First-principles data

We ran r2SCAN on a 2D sheet of MoWS2Se2 and found that its length of lattice vector a is 3.249 angstrom, its lattice parameter b is 5.628 angstrom and its thickness excluding van der Waals radii is 3.216 angstrom. When a neutral Cu interstitial in KMgP in Cmme (under -4.5% of biaxial strain in the (110) plane (on the ordered crystal's own axes), 24-atom cell) is calculated with r2SCAN, the maximum local spin moment is 0.071 μB. We ran PBEsol on a (110) slab of TiHfGe2Si2 in F222 (slab thickness = 6.5 Å) and found that its mean nearest-neighbour distance is 2.502 angstrom, its distance between the top and bottom atomic planes of the slab is 6.072 angstrom and its shortest interatomic contact is 2.424 angstrom. When a 2D sheet of zirconium nitride bromide in Pmmn (3-layer) is calculated with HSE06@PBE, the conduction band minimum below the vacuum level is 3.92 eV. When a (100) slab of rutile tin dioxide (slab thickness = 9.7 Å) is calculated with PBE+D3(BJ), the ionisation energy is 8.08 eV. Experimentally, SnO2 (P42/mnm) has an ionisation energy of 7.9 eV (valence band maximum relative to vacuum). When a neutral Ge vacancy (site 1 of 2) in SnGe2N4 in P21/m (28 atoms per supercell, pure elements as reference) is calculated with LDA (remark: doubtful: it includes the strain energy of another functional's geometry), the E_f is 9.88 eV. When a (110) slab of CsCl-type RuHf (slab thickness = 9.2 Å) is calculated with PET-OMAD-S (machine-learned potential), the γ_surf is 2.33 J m⁻². When Ni2HfSi2 in I4/mmm is calculated with r2SCAN, the N(E) within ~0.4 eV of EF is 0.502 states/eV per atom.